W (Im$\bar{3}$m), O atom adsorption on the (110) surface, unreconstructed, with the step along [1-11], on the vicinal (5 4 -1) surface with terraces 11.6 Å wide, one O per 8.2 Å of step, with O at the step, bonded to 2 W of the step's edge and 1 W of the step's foot
functional: GGA-PBEsol
remark: not checked against measurements; on a coarse k-mesh; may be a saddle
energy above the most favorable binding site at the step: 0.42 eV